- Ag2MgCl2Br2 (space group Cmmm, #65): SevenNet-0+D3(BJ) (machine-learned potential) shear modulus (Hill average) 6.94 GPa, Young's modulus (Hill average) 19.37 GPa, Poisson's ratio (Hill average) 0.396, longitudinal speed of sound in a polycrystal 2.974 km/s, transverse speed of sound in a polycrystal 1.234 km/s, elastic Debye temperature 143.1 K
- LuCuO3 (space group Pm-3m, #221): SevenNet-0 (machine-learned potential) shear modulus (Hill average) 84.23 GPa, Young's modulus (Hill average) 220.3 GPa, elastic constant C11 354.1 GPa, elastic constant C12 109.3 GPa, elastic constant C44 65.34 GPa, Poisson's ratio (Hill average) 0.308
- AuCu2Sn4 (space group R-3m, #166): PET-OMat-S (machine-learned potential) shear modulus (Hill average) 20.37 GPa, Young's modulus (Hill average) 55.62 GPa, elastic constant C11 94.60 GPa, elastic constant C12 64.03 GPa, elastic constant C13 48.19 GPa, elastic constant C33 110.1 GPa
- CaPt2AlGa (space group P4/nmm, #129), fixed CaPt2AlSi cell: PET-MAD-S 1.6 (machine-learned potential) shear modulus (Hill average) 24.31 GPa, Young's modulus (Hill average) 68.14 GPa, elastic constant C11 147.2 GPa, elastic constant C12 75.93 GPa, elastic constant C13 123.7 GPa, elastic constant C33 171.8 GPa
- Pb3S2Br2 (space group C2/m, #12): MACE-MPA-0 (machine-learned potential) shear modulus (Hill average) 6.42 GPa, Young's modulus (Hill average) 16.68 GPa, Poisson's ratio (Hill average) 0.300, longitudinal speed of sound in a polycrystal 1.978 km/s, transverse speed of sound in a polycrystal 1.058 km/s, elastic Debye temperature 107.6 K
- RbIn2GaI4 (space group P2/m, #10): r2SCAN meta-GGA shear modulus (Hill average) 6.02 GPa, Young's modulus (Hill average) 15.91 GPa, Poisson's ratio (Hill average) 0.322, longitudinal speed of sound in a polycrystal 2.307 km/s, transverse speed of sound in a polycrystal 1.183 km/s
- Fe3Cu (space group Cmcm, #63): EAM (force field) shear modulus (Hill average) 64.20 GPa, Young's modulus (Hill average) 169.2 GPa, highest zone-centre vibration of the computed cell 297.2 cm⁻¹, energy relative to the P63/mmc order -58.43 meV/atom, Poisson's ratio (Hill average) 0.318, longitudinal speed of sound in a polycrystal 5.486 km/s
- GeSi8C (space group R3m, #160): PET-MAD-S 1.6 (machine-learned potential) shear modulus (Hill average) 58.95 GPa, Young's modulus (Hill average) 146.9 GPa, elastic constant C11 168.3 GPa, elastic constant C12 57.78 GPa, elastic constant C13 49.43 GPa, elastic constant C33 223.6 GPa
- TiNb3Co8 (space group P3m1, #156): PET-OMat-S (machine-learned potential) shear modulus (Hill average) 90.90 GPa, Young's modulus (Hill average) 235.7 GPa, elastic constant C11 346.9 GPa, elastic constant C12 129.9 GPa, elastic constant C13 115.4 GPa, elastic constant C33 324.7 GPa
- RhGe2 (space group Fm-3m, #225): PET-MAD-S 1.6 (machine-learned potential) shear modulus (Hill average) 12.50 GPa, Young's modulus (Hill average) 36.28 GPa, elastic constant C11 135.1 GPa, elastic constant C12 118.6 GPa, elastic constant C44 16.48 GPa, Poisson's ratio (Hill average) 0.451
- Cu2ZnSiSSe3 (space group P1, #1): PET-MAD-S 1.6 (machine-learned potential) shear modulus (Hill average) 30.16 GPa, Young's modulus (Hill average) 79.04 GPa, Poisson's ratio (Hill average) 0.310, longitudinal speed of sound in a polycrystal 4.679 km/s, transverse speed of sound in a polycrystal 2.454 km/s, elastic Debye temperature 299.6 K
- SrSnO3 (space group R-3, #148): rigid-ion Morse (force field) shear modulus (Hill average) 51.05 GPa, Young's modulus (Hill average) 132.7 GPa, elastic constant C11 204.3 GPa, elastic constant C12 91.48 GPa, elastic constant C13 67.04 GPa, elastic constant C33 152.9 GPa
- Li2ZnSiO4 (space group C2/m): MACE-MPA-0 (machine-learned potential) shear modulus (Hill average) 47.89 GPa, Young's modulus (Hill average) 121.0 GPa, Poisson's ratio (Hill average) 0.263, longitudinal speed of sound in a polycrystal 6.107 km/s, transverse speed of sound in a polycrystal 3.464 km/s, elastic Debye temperature 553.1 K
- SiP4Se7 (space group P-3m1, #164): BEEF-vdW shear modulus (Hill average) 11.08 GPa, Young's modulus (Hill average) 27.83 GPa, elastic constant C11 88.92 GPa, elastic constant C12 42.69 GPa, elastic constant C13 4.94 GPa, elastic constant C33 6.00 GPa
- LaZr2Al (space group Cmcm, #63): MACE-MPA-0 (machine-learned potential) (remark: doubtful: the cell is unstable against strain in DFT) shear modulus (Hill average) 21.70 GPa, Young's modulus (Hill average) 58.21 GPa, Poisson's ratio (Hill average) 0.341, longitudinal speed of sound in a polycrystal 4.006 km/s, transverse speed of sound in a polycrystal 1.967 km/s, elastic Debye temperature 222.6 K
- Sr2ScTaO6 (space group P4/mmm, #123): SevenNet-0 (machine-learned potential) shear modulus (Hill average) 82.38 GPa, Young's modulus (Hill average) 208.8 GPa, elastic constant C11 312.4 GPa, elastic constant C12 78.14 GPa, elastic constant C13 74.68 GPa, elastic constant C33 269.1 GPa
- MgHg2F6 (space group P-31m, #162): DFT (PBEsol) shear modulus (Hill average) 16.57 GPa, Young's modulus (Hill average) 46.52 GPa, elastic constant C11 125.7 GPa, elastic constant C12 84.84 GPa, elastic constant C13 70.45 GPa, elastic constant C33 76.01 GPa
- CuTi2Te4 (space group C2/m, #12): PET-OMat-S (machine-learned potential) shear modulus (Hill average) 23.47 GPa, Young's modulus (Hill average) 60.52 GPa, Poisson's ratio (Hill average) 0.289, longitudinal speed of sound in a polycrystal 3.470 km/s, transverse speed of sound in a polycrystal 1.889 km/s, elastic Debye temperature 217.0 K
- MgHg3SeTe3 (space group P3m1, #156): r2SCAN meta-GGA shear modulus (Hill average) 12.87 GPa, Young's modulus (Hill average) 34.96 GPa, elastic constant C11 59.31 GPa, elastic constant C12 35.48 GPa, elastic constant C13 27.47 GPa, elastic constant C33 69.71 GPa
- Sc2Ge3 (space group Immm, #71): PET-MAD-S 1.6 (machine-learned potential) shear modulus (Hill average) 55.81 GPa, Young's modulus (Hill average) 137.1 GPa, Poisson's ratio (Hill average) 0.229, longitudinal speed of sound in a polycrystal 5.412 km/s, transverse speed of sound in a polycrystal 3.211 km/s, elastic Debye temperature 397.5 K
- double perovskite Cs2NaInCl6: PET-OMat-S (machine-learned potential) shear modulus (Hill average) 10.38 GPa, Young's modulus (Hill average) 26.16 GPa, elastic constant C11 33.45 GPa, elastic constant C12 10.46 GPa, elastic constant C44 9.70 GPa, Poisson's ratio (Hill average) 0.260
- AuPO2 (space group Pm, #6): rev-vdW-DF2 shear modulus (Hill average) 25.42 GPa, Young's modulus (Hill average) 64.16 GPa, Poisson's ratio (Hill average) 0.262
- Ti8Fe2InGa5 (space group I4/mmm, #139): PET-OMat-S (machine-learned potential) (remark: doubtful: the cell is unstable against strain in DFT) shear modulus (Hill average) 44.41 GPa, Young's modulus (Hill average) 118.4 GPa, elastic constant C11 162.3 GPa, elastic constant C12 87.52 GPa, elastic constant C13 103.8 GPa, elastic constant C33 152.5 GPa
- MoFe2Ni5 (space group I4/mmm): PET-OMat-S (machine-learned potential) shear modulus (Hill average) 83.64 GPa, Young's modulus (Hill average) 218.4 GPa, elastic constant C11 317.1 GPa, elastic constant C12 83.24 GPa, elastic constant C13 152.8 GPa, elastic constant C33 277.3 GPa
- BeAg2GeS4 (space group I-42m, #121): PET-MAD-S 1.6 (machine-learned potential) shear modulus (Hill average) 26.56 GPa, Young's modulus (Hill average) 70.22 GPa, elastic constant C11 80.90 GPa, elastic constant C12 56.76 GPa, elastic constant C13 51.25 GPa, elastic constant C33 117.2 GPa
- TaCrIrNi (space group Pmmm, #47): PET-OMat-S (machine-learned potential) shear modulus (Hill average) 109.3 GPa, Young's modulus (Hill average) 281.1 GPa, Poisson's ratio (Hill average) 0.286, longitudinal speed of sound in a polycrystal 4.998 km/s, transverse speed of sound in a polycrystal 2.735 km/s, elastic Debye temperature 379.0 K
- AuRhS2 (space group P2/c): optB88-vdW shear modulus (Hill average) 32.52 GPa, Young's modulus (Hill average) 88.56 GPa, Poisson's ratio (Hill average) 0.361, longitudinal speed of sound in a polycrystal 4.353 km/s, transverse speed of sound in a polycrystal 2.027 km/s
- Nb3Hf3GeSi2 (space group P-62m): PET-OMat-S (machine-learned potential) shear modulus (Hill average) 77.33 GPa, Young's modulus (Hill average) 199.0 GPa, elastic constant C11 264.8 GPa, elastic constant C12 108.9 GPa, elastic constant C13 106.1 GPa, elastic constant C33 230.9 GPa
- InGa2B2Sb5 (space group R3m, #160): MACE-MPA-0 (machine-learned potential) shear modulus (Hill average) 22.41 GPa, Young's modulus (Hill average) 59.08 GPa, elastic constant C11 76.80 GPa, elastic constant C12 32.40 GPa, elastic constant C13 41.15 GPa, elastic constant C33 116.8 GPa
- LaHBrI (space group P-3m1), on the lattice of YHBrI: r²SCAN+D3(BJ) shear modulus (Hill average) 21.64 GPa, Young's modulus (Hill average) 56.11 GPa, elastic constant C11 116.3 GPa, elastic constant C12 39.40 GPa, elastic constant C13 19.66 GPa
- FePdB2 (space group Imma, #74): MACE-MPA-0 (machine-learned potential) shear modulus (Hill average) 54.39 GPa, Young's modulus (Hill average) 149.6 GPa, Poisson's ratio (Hill average) 0.375, longitudinal speed of sound in a polycrystal 5.721 km/s, transverse speed of sound in a polycrystal 2.561 km/s, elastic Debye temperature 410.4 K
- Hf5Fe4Au (space group P4/mmm, #123): MACE-MPA-0 (machine-learned potential) shear modulus (Hill average) 58.84 GPa, Young's modulus (Hill average) 154.7 GPa, elastic constant C11 242.8 GPa, elastic constant C12 70.81 GPa, elastic constant C13 102.1 GPa, elastic constant C33 215.6 GPa